First-principles data

DFT-PBEsol gives AuCoS2 (10-10) (R-3m) (5.7 Å film) an electron work function of 5.17 eV.
DFT-r2SCAN predicts that Ni2AgIn2 (P-3m1) has an a-axis length of 4.326 Å, a unit cell dimension c of 10.50 Å, a density ρ of 8.878 g cm⁻³, a mean nearest-neighbour distance of 2.576 Å and a separation of the closest pair of atoms of 2.532 Å.
HSEsol gives the point defect Ge_{N} (q = 0) in antiperovskite Ca3GeN (35-atom cell) a density of states N(E) averaged over approximately E_F ± 0.4 eV of 0.490 states/eV per atom.
DFT-PBEsol predicts that PuRh3 (111) (Pm-3m) (9.1 Å film) has an electron work function of 4.10 eV.
DFT-HSE06 gives a neutral Ga-on-Au antisite (site 4 of 4) in MgAu8Ga2 (P-1) (33-atom cell, from the pure elements) (remark: doubtful: it includes the strain energy of another functional's geometry) an E_f of 0.26 eV.
TM predicts that LaAgZn2 (Fm-3m) (remark: doubtful: it includes the strain energy of another functional's geometry) has an E_form of -0.21 eV atom⁻¹.
DFT-HSE06 predicts that MoIr5 (100) (C2/m) (12.2 Å film) has an electron work function of 4.68 eV.
r²SCAN+SOC predicts that the (110) surface of Sr2Pt2GaAl (Ibam) (11.4 Å film) has a density of states N(E) averaged over approximately E_F ± 0.2 eV of 0.583 states/eV per atom.
DFT-PBEsol predicts that the (100) surface of Pb3SeTe2 (Pmmn) (4.5 Å film) has a valence band maximum below the vacuum level of 4.56 eV.
DFT-HSE06 predicts that the (100) surface of Au4Ag5In (C2/m) (7.2 Å film) (remark: doubtful) has a density of states N(E) averaged over approximately E_F ± 0.2 eV of 0.193 states/eV per atom.
DFT-HSE06 gives BaNbP2O8 (P-3m1) an E_form of -2.64 eV atom⁻¹.
DFT-HSE06 predicts that the point defect Ar_{i} (q = 0) in RbGeO6I (P312) (27-atom cell, from the pure elements) has an E_f of 1.24 eV.
DFT-HSE06 gives Fe4Co3 (100) (I4/mmm) (5.6 Å film) (remark: doubtful: the cells may be in different spin or electronic states, so their differences needn't come from the stated change) an electron work function of 3.67 eV.
optB88-vdW predicts that ordered Ba0.5Sr0.5Ir (Pmc2_1) (remark: doubtful: it includes the strain energy of another functional's geometry) has an E_form of -0.28 eV atom⁻¹.
DFT-r2SCAN predicts that the point defect Ag_{Mg} in MgYRh (Pnma) (1 in 8) has an a-axis length of 7.038 Å, a cell parameter along the b axis of 4.082 Å, a unit cell dimension c of 8.530 Å, a mean dopant–neighbour distance over the 12 closest atoms of 3.059 Å and a relative variation of the volume per atom of -0.664 %.
N12 gives TiNb4 (110) (C2/m) (13.0 Å film) a density of states N(E) averaged over approximately E_F ± 0.2 eV of 1.564 states/eV per atom.